1. ScAgP<sub>2</sub>Se<sub>6</sub> in P-31c, trigonal, 2D form, 4 monolayers: r²SCAN+D3(BJ) E<sub>vac</sub> − E<sub>CBM</sub> 4.08 eV
2. (101)-oriented t-hafnium oxide surface, 5.8 Å thick film: r²SCAN+D3(BJ)-ATM E<sub>vac</sub> − E<sub>CBM</sub> 2.13 eV; vs experiment: HfO2 (phase not stated): electron affinity = 2.5 eV
3. diindium pentatelluride(II), 2D form, 1L: MS-PBEl E<sub>vac</sub> − E<sub>CBM</sub> 3.85 eV
4. MgSO<sub>4</sub> (magnesium sulfate) in I4<sub>1</sub>/amd, tetragonal, (110) facet, 9.3 Å thick film: r2SCAN E<sub>vac</sub> − E<sub>CBM</sub> 2.29 eV
5. (0001)-oriented SrCa<sub>8</sub>Bi<sub>6</sub> surface in R-3, rhombohedral, 14.5 Å thick film: HISS+SOC E<sub>vac</sub> − E<sub>CBM</sub> 2.17 eV
6. Hg3STe2 in Imm2, (010) surface, 20.1 Å film: HSE06 E<sub>vac</sub> − E<sub>CBM</sub> 4.80 eV
7. (110)-oriented Sr<sub>3</sub>BeN<sub>2</sub>O surface in P4/mmm, tetragonal, 7.9 Å thick film: HSE06 E<sub>vac</sub> − E<sub>CBM</sub> 1.59 eV
8. (001)-oriented KGeTe<sub>3</sub> surface in P-1, triclinic, 13.0 Å thick film: HSEsol+SOC E<sub>vac</sub> − E<sub>CBM</sub> 3.17 eV